DFT results

When the Mn-Au-Sn compound MnAu2Sn (Fm-3m, cubic) is calculated with LDA, the cell volume per atom is 17.4 Å³/atom.

Measurements on unstrained FeBiO3 (R3c) find an ordered moment of 3.75 μB (for Fe). We ran WC on rhombohedral FeBiO3 (R3c, rhombohedral) (-2% biaxial strain in the (11-20) plane) and found that its maximum local spin moment is 3.568 μB.